DFT results

formula	symmetry	system	theory	remark	result
2H-WS2	P63/mmc	H at an interstitial site, 2H polytype, at the measured lattice, charge -1, atom: W with 6 S at 2.37 to 2.71 Å, 4.2 Å from the defect	r²SCAN ΔSCF	such values missed their lab check, which had only other elements	binding-energy shift of the W 4f photoemission peak from its position in the defect-free material -1.06 eV; initial-state component of the tungsten 4f XPS chemical shift, referenced to the defect-free host -0.90 eV; screening contribution to the W 4f binding-energy shift with respect to the pristine crystal -0.16 eV
W(001)/o-Hf0.5Zr0.5O2/W(001) capacitor with an excess of 6.0 O/nm²	-	W atom (bonded to 1 O at 2.16 Å and 10 W at 2.73 to 3.28 Å; bonded to the added O; 3.1 Å into the electrode from the electrode's outer plane that the polarization points towards) at interstitial O (3.0 Å into the electrode from the electrode's outer plane that the polarization points towards) in a stack	r²SCAN ΔSCF	atoms' shifts narrowly missed their lab check; one small model of the interface; the stack has a lower, rebuilt form	W 4f CLS vs. the same atom with the defect absent 0.34 eV
2H-WSe2	P63/mmc	Re atom occupying a W lattice site, 2H polytype, at the measured lattice, charge +1, atom: W with 6 Se at 2.52 to 2.53 Å, 3.3 Å from the defect	PBEsol ΔSCF on r²SCAN geometries	such values missed their lab check, which had only other elements	binding-energy shift of the W 4f photoemission peak from its position in the defect-free material 0.43 eV
ZnGaInO4	P2/m	W atom occupying an In lattice site, Ga and Zn ordered in rows, charge +3, on the In site with 6 O at 2.15 to 2.21 Å, atom: W with 6 O at 1.87 to 2.04 Å, part of the defect	HSE06 ΔSCF on r²SCAN geometries	such values missed their lab check, which had only other elements	W 4f binding energy minus that of tungsten substituting for gallium in charge state +3 -0.35 eV